Calculated properties

Calculations on Ag2Ga2Se3S (space group C2) with r²SCAN yield a high-frequency dielectric constant ε<sub>∞</sub> (r2SCAN) of 7.30.
Calculations on CdAlBiTe (space group Pmn2<sub>1</sub>) with r²SCAN yield a high-frequency dielectric constant ε<sub>∞</sub> (r2SCAN) of 11.04.
Calculations on Sr<sub>3</sub>Nb<sub>2</sub>O<sub>8</sub> (space group R-3m) with r²SCAN yield a high-frequency dielectric constant ε<sub>∞</sub> (r2SCAN) of 3.43.
With r²SCAN, we obtain for orthorhombic BiSbSe3 (space group Pnma) a high-frequency dielectric constant ε<sub>∞</sub> (r2SCAN) of 14.97.
With r²SCAN, we obtain for Li<sub>2</sub>BaTe<sub>2</sub> (space group P-3m1) a high-frequency dielectric constant ε<sub>∞</sub> (r2SCAN) of 5.03.
Calculations on thallium pentaphosphide (TlP<sub>5</sub>) (space group Pmc2<sub>1</sub>) with r²SCAN yield a high-frequency dielectric constant ε<sub>∞</sub> (r2SCAN) of 10.15.
Calculations on olivine-type Mg<sub>2</sub>SiSe<sub>4</sub> with r²SCAN yield a high-frequency dielectric constant ε<sub>∞</sub> (r2SCAN) of 5.48.
With r²SCAN, we obtain for Ag2Zn3F8 (space group C2/m) a high-frequency dielectric constant ε<sub>∞</sub> (r2SCAN) of 2.58.
With r²SCAN, we obtain for ordered Mg<sub>0.8</sub>Hg<sub>0.2</sub>S (space group R3m) a high-frequency dielectric constant ε<sub>∞</sub> (r2SCAN) of 4.46.
With r²SCAN, we obtain for Ba16TiSn7S32 (space group P1) a high-frequency dielectric constant ε<sub>∞</sub> (r2SCAN) of 4.96.
With r²SCAN, we obtain for Y<sub>5</sub>ScN<sub>6</sub> (space group C2/m) a high-frequency dielectric constant ε<sub>∞</sub> (r2SCAN) of 9.83.
With r²SCAN, we obtain for Cd(C<sub>4</sub>H<sub>4</sub>N<sub>2</sub>)(SCN)<sub>2</sub> (space group P2<sub>1</sub>/m) a high-frequency dielectric constant ε<sub>∞</sub> (r2SCAN) of 3.13.
With r²SCAN, we obtain for Y<sub>3</sub>AlO<sub>6</sub> (space group Cmc2<sub>1</sub>) a high-frequency dielectric constant ε<sub>∞</sub> (r2SCAN) of 3.68.
With r²SCAN, we obtain for Bi<sub>3</sub>ScO<sub>6</sub> (space group Ia-3) a high-frequency dielectric constant ε<sub>∞</sub> (r2SCAN) of 5.99.
Calculations on TlAgS (space group Pnma) with r²SCAN yield a high-frequency dielectric constant ε<sub>∞</sub> (r2SCAN) of 10.50.
Calculations on C<sub>6</sub>Te<sub>2</sub>F<sub>12</sub> (space group P2<sub>1</sub>/c) with r²SCAN yield a high-frequency dielectric constant ε<sub>∞</sub> (r2SCAN) of 2.55.